Computed values

A Zn atom (neighbours O at 1.87, 1.89 and 1.91 Å; nearest metal Ga at 2.98 Å; 2.7 Å from the defect) at an O vacancy (charge +2; the missing O was bonded to 1 In, 2 Ga and 1 Zn; nearest metals Ga at 2.2 Å, Ga at 2.2 Å, In at 2.3 Å, Zn at 2.7 Å and In at 3.3 Å) in amorphous InGaZnO4 was studied in LAK on r2SCAN geometries (remark: such values missed their lab check; a learned potential made the glass), where its quadrupole coupling C_Q of ⁶⁷Zn equals 53.3 MHz and its field-gradient asymmetry η equals 0.24.